DFT results

a (1 1 0)-oriented RuSn4 surface (Ccce) (slab thickness = 10.9 Å) was studied in DFT (PBEsol), where its E_vac − EF equals 4.34 eV. a (0 1 0)-oriented HfZr2N surface (Immm) (slab thickness = 8.8 Å) was studied in v2-sregTM, where its E_vac − EF equals 3.51 eV. a (0 0 1)-oriented Nb2VC2 surface (C2/m) (slab thickness = 22.1 Å) was studied in DFT (PBEsol), where its E_vac − EF equals 3.30 eV. A neutral S vacancy in a sheet of Pt2STe3 (36-atom cell) was studied in sX-LDA (remark: doubtful: this k-mesh is coarse for a metal), where its E_vac − EF equals 5.04 eV. a (1 0 0)-oriented ScNb2Si2 surface (P4/mbm) (slab thickness = 17.1 Å) was studied in r2SCAN+D3(BJ)-ATM, where its E_vac − EF equals 3.86 eV. a (1 1 0)-oriented Co2Pt surface (I4/mmm) (slab thickness = 9.3 Å) was studied in r2SCAN meta-GGA, where its E_vac − EF equals 4.79 eV. Within HISS, a (1 0 1)-oriented V8Sn surface (I4/mmm) (slab thickness = 8.6 Å) is found to have an E_vac − EF of 3.66 eV. A 2D form of Hf6Zr2Ti2Se19Cl was studied in DFT (PBEsol), where its E_vac − EF equals 5.09 eV. Within r2SCAN+SOC, the (11-20) surface of WMoGe2 (P-6m2) (7.9 Å film) (remark: doubtful) is found to have an E_vac − EF of 4.48 eV. A (110) film of Ag3CuAl2 (about 9 Å thick (on the ordered crystal's own axes), with Au for the outermost Ag) was studied in r2SCAN meta-GGA, where its E_vac − EF equals 4.50 eV. Within DFT-LDA, a (11-20)-oriented Sr2PdZn surface (R3m) (slab thickness = 6.6 Å) is found to have an E_vac − EF of 2.27 eV. A (110)-oriented film of TiRu2Ni3Al4 (about 8 Å thick, with platinum in place of the outermost aluminum) was studied in HSE06 hybrid DFT, where its E_vac − EF equals 5.00 eV. Within rMS-RPBEl, a (100) film of CaMgBi (about 9 Å thick (on the ordered crystal's own axes)) is found to have an E_vac − EF of 3.50 eV. Within r2SCAN meta-GGA, the (100) surface of V4W5 (I4/mmm) (9.2 Å film) is found to have an E_vac − EF of 3.67 eV. Within DFT (PBEsol), a (0 0 1)-oriented La3Pt4Ge2 surface (C2/m) (slab thickness = 16.5 Å) is found to have an E_vac − EF of 3.62 eV. a (1 0 1)-oriented Sc2Sb surface (P4/nmm) (slab thickness = 3.7 Å) was studied in DFT (PBEsol), where its E_vac − EF equals 2.56 eV.